formula, symmetry, case, functional, remark, maximum atom-resolved spin moment [Bohr magnetons]
EuCl₂(010) slab, Pnma, 6.6 Å thick layer, vdW-DF2, -, 6.654
6H-Ba₄Ta₂O₉, P6₃/m, "bromine at the oxygen position (BrO) (4-fold site), 1 of 18 replaced", r2SCAN, "doubtful: differences from other cells or methods may come from unequal k-meshes, smearings or other settings", 0.280